Simulation summary

- Si on C's site near the interface of SiO2 on 4H-SiC(1-100), 2.1 Å into the 4H-SiC from interface 2, at a site bonded to 4 Si: hybrid DFT (HSE06) (remark: one site in one model; includes a wider rearrangement of the stack; its rebonding leaves an atom further out short of a bond; not converged with the cell's size; its depth differs with its charge; this method missed its lab check) effective U for charge state +3 -0.39 eV
- amorphous SiO2 with 4.1 OH per nm², band of the Si-O stretch of OH bonded to Si (mixed with the motion of the slab's own bonds; the lower in wavenumber of 2 such; 2 modes per cell) at the reacting site after the step O-H* + SiH3(NiPr2) → O-SiH3* + HNiPr2, 1.5 nm² cell: DFT-PBEsol (remark: one small patch, and a learned potential made the glass; the product may have lower forms) average length of the stretching bonds 1.640 Å
- beta-Si₃N₄, P_Si–P_Si complex, net magnetization 1 μB (q = +1), 0 μB (q = 0), metastable geometry for q = 0: r2SCAN + one-dimensional multiphonon theory with HSE06 coupling (remark: one charge is never the lowest (negative U); from an extrapolated curve; depends on where the coupling is taken; such values missed their lab check badly, and real capture can be far faster) hole capture cross section by direct multiphonon emission at 300 K for the defect in charge state 0 2.3e-17 cm²
- In-Ga-Zn oxide (amorphous, 1:1:2 metal atomic ratio), O atom (bonded to 1 In and 2 Zn; to 2 In and 2 Zn without the defect; 2.14 Å from the defect) at an O vacancy (charge 0; the missing O was bonded to 1 In and 2 Zn; nearest metals Zn at 1.9 Å, Zn at 2.0 Å, Ga at 2.7 Å, In at 2.7 Å and Zn at 3.5 Å): DFT (r2SCAN) (remark: such values missed their lab check; a learned potential made the glass) ¹⁷O C_Q -2.81 MHz, ηQ 0.47
- abstraction RhH(CO)₄(g) + CF₃(g) → Rh(CO)₄(g) + CHF₃(g): ωB97M-V//ωB97X-D3(BJ) (remark: this method missed its lab check on activation energies) enthalpy of the doublet transition state relative to the separated reactants at 298 K -3.5 kJ/mol
- the reaction Al(CH3CH(CH2)CH3)3* → Al(CH3CH(CH2)CH3)2* + CH3CH(CH2)CH3* on Al/Ni-terminated NiAl(110) precovered with 1.8 CH3CH(CH2)CH3 per nm², 1.64 nm² cell: harmonic transition-state theory on r2SCAN+rVV10//rev-vdW-DF2 (remark: the same calculation in rev-vdW-DF2 missed its lab check on clean surfaces' barriers; an adsorbed state may be short-lived; may be too fast, as any rise to the separated fragments isn't counted) log₁₀ of the forward rate constant kf (s⁻¹) at 200 °C 12.0, log₁₀ of the forward rate constant kf (s⁻¹) at 300 °C 12.1, log₁₀ of the forward rate constant kf (s⁻¹) at 400 °C 12.2
- Pt monomer at a close-packed step on V(110): DFT-PBEsol closest V contact distance at the base of the step 2.42 Å, q_Bader at the step foot -1.18 e, absolute Hirshfeld spin moment at the foot of the step 0.00 μ_B
- the reaction SiF3CH3* → CH3* + SiF3* on Si-terminated ZrSi2(021) (axes c < a < b): rev-vdW-DF2 (remark: not checked against measurements) reaction energy E_rxn, non-interacting separate adsorbates -0.93 eV
- reaction Rh(hfac)(CO)2(g) + 10 H2O(g) → Rh(s) + 7 CO2(g) + 15/2 H2(g) + 6 HF(g), hfac: hexafluoroacetylacetonate: r2SCAN+rVV10//rev-vdW-DF2 (remark: this method missed its lab check, putting depositions too far uphill) electronic energy change of the reaction, ΔE 0.86 eV, Gibbs free energy change at 200 °C for gaseous reactants and products each at 1 bar -6.24 eV, Gibbs free energy change at 300 °C for gaseous reactants and products each at 1 bar -7.39 eV, Gibbs free energy change at 400 °C for gaseous reactants and products each at 1 bar -8.56 eV
- hexagonal La2O3 (space group P-3m1), N on O's site, net spin 0 μB at charge +1 and 1 μB at charge 0, in a metastable form at charge +1: hybrid DFT (HSE06) (remark: one charge is never the lowest (negative U); a lower electronic state was found; such energies were too low in their lab check) vertical photoluminescence energy for electron capture at charge +1 4.37 eV
- 4H-SiC(0001̄) with each top C singly capped by H, 12.2 H per nm² of which are replaced by I, 0.98 nm² slab cell: r2SCAN+rVV10 (remark: a rebuilt layer, which a real surface needn't reach; on the hexagonally stacked one of this polytype's two terraces) ⟨q_Bader⟩ before modification, surface C sites taking up 1 added I -2.89 e, mean net atomic charge (Bader) after modification, surface C with 1 added I neighbours -2.12 e, mean C–Si back-bond length before modification, for back bonds that stay intact, surface C bonded to 1 of the added I 1.884 Å, final mean length of surviving C–Si back bonds at surface C coordinated by 1 added I 1.912 Å
- excess In atom in non-crystalline Zn₂SiO₄, mean over the most stable site of each cell: PBEsol on r2SCAN geometries (remark: not checked against measurements; a learned potential made the glass; a charge between them is left out, as it didn't stay on the guest) transition level ε(+/3+) measured from the VBM 1.45 eV
- a-In-Ga-O (cation ratio In:Ga = 1:1), Ga atom (neighbours O at 1.82, 1.87, 1.93 and 2.33 Å; H at 1.55 Å; nearest metal Ga at 3.01 Å; 1.55 Å from the defect) at interstitial H (charge -1; as H on metal; nearest metals Ga at 1.5 Å, Ga at 1.7 Å, Ga at 2.9 Å, In at 3.0 Å and In at 3.3 Å): r2SCAN ΔSCF (remark: not checked against measurements; a learned potential made the glass; usually not the lowest form at this charge; without the cell's charged background, about 0.2 eV higher per unit of positive charge) Ga 2p binding energy relative to the average for gallium in the defect-free film -0.64 eV
- α-Al₂O₃, C_O–C_O complex, charge +1, spin 1/2, about C1 symmetry, nucleus: Al with 5 O at 1.86 to 1.97 Å and 1 C at 2.04 Å, 2.78 Å from the atom with the most spin: hybrid DFT (HSE06) (remark: the isotropic part lacks core polarization) ²⁷Al Fermi contact coupling A_iso 111 MHz, ²⁷Al anisotropic hyperfine constant b (A∥ = a + 2b) 7.67 MHz
- a-Ga-Zn-O (cation ratio Ga:Zn = 1:1), O atom (bonded to 2 Ga and 2 Zn; 3.83 Å from the defect) at an O vacancy with one H 2.4 Å away (charge -1; as H on metal; the missing O was bonded to 1 Ga and 2 Zn; the metals nearest to the vacant site are Ga at 1.4 Å, Zn at 1.6 Å, Zn at 1.7 Å, Ga at 3.3 Å and Ga at 3.4 Å): DFT (r2SCAN) (remark: not checked against measurements; a learned potential made the glass; metals trap two of the electrons; without the cell's charged background, about 0.2 eV higher per unit of positive charge; with the core hole its sign may differ) initial-state O 1s core-level binding energy shift relative to the O average in the defect-free film 0.11 eV, initial-state oxygen 1s core-electron binding energy minus that of the same atom without the defect -0.30 eV
- amorphous Ga-Zn oxide (Ga:Zn = 5:1), Ga atom (bonded to 4 O; 2.74 Å from the defect) at interstitial H (charge +1; as a hydroxyl; nearest metals Ga at 2.4 Å, Ga at 2.5 Å, Ga at 2.7 Å, Ga at 3.1 Å and Ga at 3.4 Å): HSE06 on r2SCAN geometries (remark: such values missed their lab check; a learned potential made the glass; includes a lasting rearrangement of the glass; the sign means little, as η is near 1) ⁷¹Ga NMR quadrupolar coupling parameter C_Q -16.6 MHz